DFT results

Formula  Space group  System  Theory  Remark  Result
HfSeTe  P3m1  -  PBEsol  -  density of states within about 0.2 eV of the Fermi level 0.233 states/eV per atom; mean Fermi velocity 4.277 10⁵ m/s
AgCuSn  I4/mmm  (001) surface, 18.9 Å film  r2SCAN  -  density of states within about 0.2 eV of the Fermi level 0.301 states/eV per atom
fcc lanthanum  -  -  r²SCAN+D3(BJ)  -  density of states within about 0.2 eV of the Fermi level 1.648 states/eV per atom; mean Fermi velocity 4.871 10⁵ m/s
GdPd2P2  I4/mmm  -  PBE+U  doubtful  density of states within about 0.2 eV of the Fermi level 0.271 states/eV per atom; spin polarisation near the Fermi level -0.19 %
AlCu  -  (11-20) film, about 8 Å thick ({110} on the underlying cubic axes), with Rh for the outermost Cu  PBEsol  doubtful  density of states within about 0.2 eV of the Fermi level 0.419 states/eV per atom
(100) MnP-type iridium monosilicide surface  -  11.1 Å film  PBE  -  density of states within about 0.2 eV of the Fermi level 0.598 states/eV per atom
YCI  C2/m  sheet, 2 layers  vdW-DF-cx  -  density of states within about 0.2 eV of the Fermi level 0.279 states/eV per atom
(11-20) AlB2-type vanadium diboride surface  P6/mmm  6.0 Å film  PBEsol  -  density of states within about 0.2 eV of the Fermi level 0.343 states/eV per atom
SnGe  R-3m  -  PBE  -  density of states within about 0.2 eV of the Fermi level 0.193 states/eV per atom
Ga$_2$NP  P3m1  -  PBE+D3(BJ)  -  density of states within about 0.2 eV of the Fermi level 0.080 states/eV per atom
NiSi (nickel monosilicide)  -  (001)-oriented film, about 8 Å thick, with Al for the outermost Si  PBEsol  doubtful  density of states within about 0.2 eV of the Fermi level 0.406 states/eV per atom
CrN (chromium nitride)  P-6m2  (11-20) surface, 8.0 Å film  r²SCAN+rVV10  -  density of states within about 0.2 eV of the Fermi level 0.292 states/eV per atom; spin polarisation near the Fermi level 58.56 %; largest spin moment on one atom 2.317 μB
(101) Ca$_3$Cu$_2$O$_4$Cl$_2$ surface  I4/mmm  7.6 Å film  r2SCAN  -  density of states within about 0.2 eV of the Fermi level 0.367 states/eV per atom
(11-20) AgAuIn$_2$O$_4$ surface  P-6m2  8.2 Å film  PBEsol  -  density of states within about 0.2 eV of the Fermi level 0.091 states/eV per atom
CuAl7  Pmmm  (110) surface, 11.4 Å film  PBEsol  doubtful  density of states within about 0.2 eV of the Fermi level 0.388 states/eV per atom
AuCu3-type LuGa$_3$  -  -  LDA  -  density of states within about 0.2 eV of the Fermi level 0.382 states/eV per atom; mean Fermi velocity 8.006 10⁵ m/s
CoAl$_2$  P-3m1  -  BLYP  -  density of states within about 0.2 eV of the Fermi level 0.627 states/eV per atom; mean Fermi velocity 4.493 10⁵ m/s; spin polarisation near the Fermi level -10.56 %; largest spin moment on one atom 0.568 μB
Ti2WSi6  -  (100) film, about 8 Å thick ({001} on the underlying tetragonal axes)  r2SCAN  -  density of states within about 0.2 eV of the Fermi level 0.443 states/eV per atom
TaN (tantalum nitride)  -  (10-10)-oriented film, about 8 Å thick  PBEsol  -  density of states within about 0.2 eV of the Fermi level 0.386 states/eV per atom
PbBi  P4/mmm  -  PBE  -  density of states within about 0.2 eV of the Fermi level 0.537 states/eV per atom; mean Fermi velocity 11.05 10⁵ m/s
(111) LuIn$_3$ surface  Pm-3m  5.2 Å film  SCAN  doubtful  density of states within about 0.2 eV of the Fermi level 0.741 states/eV per atom
IrPd3  P-3m1  (10-10) surface, 9.4 Å film  PBEsol  -  density of states within about 0.2 eV of the Fermi level 1.676 states/eV per atom
Pd4S  P-421c  (100) surface, 10.2 Å film  r2SCAN  -  density of states within about 0.2 eV of the Fermi level 0.762 states/eV per atom
MgPtO$_2$  R-3m  -  PBE  -  density of states within about 0.2 eV of the Fermi level 0.914 states/eV per atom; mean Fermi velocity 2.632 10⁵ m/s